Computed values

* Ba3Ti2NbO9 in P-3m1: r2SCAN+U (remark: metallic, and in good metals electrons carry most of the heat) bulk over shear modulus 1.61, longitudinal sound speed 7.09 km/s, transverse sound speed 4.13 km/s, mean sound speed 4.58 km/s, Debye temperature 578 K, minimum lattice thermal conductivity 1.5 W/(m K)
* BaYAgSe3 in P21/m: r2SCAN+rVV10 bulk over shear modulus 1.83, longitudinal sound speed 3.76 km/s, transverse sound speed 2.11 km/s, mean sound speed 2.35 km/s, Debye temperature 232 K, minimum lattice thermal conductivity 0.49 W/(m K)
* Ca5Pd4Pt in P4/mmm: r2SCAN meta-GGA (remark: metallic, and in good metals electrons carry most of the heat) bulk over shear modulus 2.56, longitudinal sound speed 3.92 km/s, transverse sound speed 1.99 km/s, mean sound speed 2.23 km/s, Debye temperature 239 K, minimum lattice thermal conductivity 0.57 W/(m K)
* ordered Hf1.5Zr0.5Ga in Fmm2: r2SCAN meta-GGA (remark: metallic, and in good metals electrons carry most of the heat) bulk over shear modulus 1.75, longitudinal sound speed 4.47 km/s, transverse sound speed 2.55 km/s, mean sound speed 2.83 km/s, Debye temperature 312 K, minimum lattice thermal conductivity 0.73 W/(m K)
* Al2GeS in I-42d: r2SCAN meta-GGA bulk over shear modulus 1.81, longitudinal sound speed 6.31 km/s, transverse sound speed 3.56 km/s, mean sound speed 3.96 km/s, Debye temperature 421 K, minimum lattice thermal conductivity 0.95 W/(m K)
* Sr2PdPt4Ge3 in P-4m2: r2SCAN meta-GGA (remark: metallic, and in good metals electrons carry most of the heat) bulk over shear modulus 6.99, longitudinal sound speed 3.53 km/s, transverse sound speed 1.22 km/s, mean sound speed 1.39 km/s, Debye temperature 153 K, minimum lattice thermal conductivity 0.46 W/(m K)
* BaSr3In2 in Pmc21: r2SCAN meta-GGA (remark: metallic, and in good metals electrons carry most of the heat) bulk over shear modulus 1.92, longitudinal sound speed 2.83 km/s, transverse sound speed 1.57 km/s, mean sound speed 1.75 km/s, Debye temperature 151 K, minimum lattice thermal conductivity 0.28 W/(m K)
* Cu2SnSeS2 in Cmc21: r2SCAN meta-GGA bulk over shear modulus 2.53, longitudinal sound speed 4.55 km/s, transverse sound speed 2.31 km/s, mean sound speed 2.59 km/s, Debye temperature 279 K, minimum lattice thermal conductivity 0.67 W/(m K)
* CrAl3 in I4/mmm: r2SCAN meta-GGA (remark: metallic, and in good metals electrons carry most of the heat) bulk over shear modulus 1.13, longitudinal sound speed 7.68 km/s, transverse sound speed 4.90 km/s, mean sound speed 5.38 km/s, Debye temperature 654 K, minimum lattice thermal conductivity 1.6 W/(m K)
* CoGeS in P21/c: r2SCAN meta-GGA bulk over shear modulus 1.35, longitudinal sound speed 6.59 km/s, transverse sound speed 4.02 km/s, mean sound speed 4.44 km/s, Debye temperature 545 K, minimum lattice thermal conductivity 1.4 W/(m K)
* La3AuGe3 in Imm2: r2SCAN meta-GGA (remark: metallic, and in good metals electrons carry most of the heat) bulk over shear modulus 1.91, longitudinal sound speed 4.02 km/s, transverse sound speed 2.23 km/s, mean sound speed 2.49 km/s, Debye temperature 250 K, minimum lattice thermal conductivity 0.54 W/(m K)
* BaCrF4 in C2/m: r2SCAN+U bulk over shear modulus 2.14, longitudinal sound speed 3.90 km/s, transverse sound speed 2.09 km/s, mean sound speed 2.34 km/s, Debye temperature 268 K, minimum lattice thermal conductivity 0.67 W/(m K)
* Cu3ScTe3 in R-3: r2SCAN meta-GGA bulk over shear modulus 2.21, longitudinal sound speed 3.56 km/s, transverse sound speed 1.89 km/s, mean sound speed 2.12 km/s, Debye temperature 223 K, minimum lattice thermal conductivity 0.51 W/(m K)
* NiPt4Cu in P4/mmm: r2SCAN meta-GGA (remark: metallic, and in good metals electrons carry most of the heat) bulk over shear modulus 2.74, longitudinal sound speed 4.47 km/s, transverse sound speed 2.22 km/s, mean sound speed 2.49 km/s, Debye temperature 308 K, minimum lattice thermal conductivity 0.85 W/(m K)
* MoPt2GeSi2 in Pmc21: r2SCAN meta-GGA (remark: metallic, and in good metals electrons carry most of the heat) bulk over shear modulus 2.11, longitudinal sound speed 5.35 km/s, transverse sound speed 2.88 km/s, mean sound speed 3.22 km/s, Debye temperature 387 K, minimum lattice thermal conductivity 1.0 W/(m K)
* YIrC in P42/mmc: r2SCAN meta-GGA (remark: metallic, and in good metals electrons carry most of the heat) bulk over shear modulus 2.34, longitudinal sound speed 4.90 km/s, transverse sound speed 2.56 km/s, mean sound speed 2.86 km/s, Debye temperature 334 K, minimum lattice thermal conductivity 0.86 W/(m K)